{"compound": "Ga2AlBN2As2", "space_group": "Pm", "system": "1 + 1 superlattice", "method": "PBEsol", "density [g/cc]": 5.069, "mean nearest-neighbour (NN) spacing [angstrom]": 1.887, "length of lattice vector a [angstrom]": 5.665, "cell parameter along the b axis [angstrom]": 3.366, "lattice parameter c [angstrom]": 6.100, "conventional unit cell angle β [deg]": 90.25}
{"compound": "CuAu-I ordered InGaAs2", "method": "PBEsol", "length of lattice vector a [angstrom]": 4.148, "lattice parameter c [angstrom]": 5.903, "density [g/cc]": 5.468, "mean nearest-neighbour (NN) spacing [angstrom]": 2.513, "average distance between In and its 4 nearest neighbours [angstrom]": 2.615}
{"compound": "TaInSe2", "space_group": "P-6m2", "method": "revPBE", "cell volume per atom [Å³ per atom]": 25.2}
{"compound": "Ag2Se", "space_group": "Fm-3m", "method": "r²SCAN", "density [g/cc]": 7.494, "mean nearest-neighbour (NN) spacing [angstrom]": 2.768, "length of lattice vector a [angstrom]": 6.392, "average distance between Ag and its 4 nearest neighbours [angstrom]": 2.768, "measured": "Ag2Se (P212121): density = 8.187 g/cm³"}
{"compound": "HfZrS2TeSe", "space_group": "P3m1", "system": "2 + 2 superlattice", "method": "optB88-vdW", "calculated bandgap [eV]": 0.00}
{"compound": "Hf2N", "space_group": "P42/mnm", "method": "r²SCAN+rVV10", "electronic DOS in a window of about ±0.4 eV centered on the Fermi energy [states/eV per atom]": 0.373}
{"compound": "Lu2PBi", "space_group": "R-3m", "method": "PBEsol", "length of lattice vector a [angstrom]": 4.010, "lattice parameter c [angstrom]": 20.77, "density [g/cc]": 10.16, "mean nearest-neighbour (NN) spacing [angstrom]": 2.823, "average distance between Lu and its 6 nearest neighbours [angstrom]": 2.898}
{"compound": "TiMoN2", "space_group": "P-6m2", "method": "PET-MAD-S 1.6 (machine-learned potential)", "formation energy [eV/atom]": -1.15}
{"compound": "VTeSe", "system": "2D slab", "method": "PBE+D3(BJ)", "remark": "doubtful", "ionization energy [eV]": 4.87}
{"compound": "CrSe2", "system": "2D slab", "method": "r²SCAN+rVV10", "net spin moment [μB/atom]": 0.78}
{"compound": "FeW", "space_group": "Pm-3m", "system": "1 + 1 superlattice", "method": "MS2", "net spin moment [μB/atom]": 0.92}
{"compound": "InSn", "space_group": "P3m1", "system": "4 + 4 superlattice", "method": "PBEsol", "electronic DOS in a window of about ±0.4 eV centered on the Fermi energy [states/eV per atom]": 0.507}
{"compound": "SnSeTe", "system": "sheet, two layers, parallel, Te over Te", "method": "PBE+D3(BJ)", "electronic DOS in a window of about ±0.2 eV centered on the Fermi energy [states/eV per atom]": 0.313, "interlayer binding energy of the bilayer [J/m2]": 0.398}
{"compound": "wurtzite AlAs", "space_group": "P63mc", "method": "rev-vdW-DF2", "G_H [GPa]": 38.96, "aggregate Young's modulus Y (VRH) [GPa]": 98.02, "C11 [GPa]": 125.0, "C12 [GPa]": 45.51, "C13 [GPa]": 30.65, "C33 [GPa]": 144.1, "measured": "AlAs (F-43m): shear modulus = 42.4 GPa, Young's modulus = 116 GPa"}
{"compound": "Fe4Co2AgAu", "space_group": "Pmmm", "system": "1 + 1 superlattice", "method": "EAM (force field)", "remark": "doubtful: it relaxed to a cell whose proportions differ from the given one's by over 8%", "bulk modulus K [GPa]": 136}
{"compound": "MoSe2", "system": "2D slab, two layers, turned 180°, Se over Se", "method": "HSE06@PBE", "electron affinity χ [eV]": 3.52}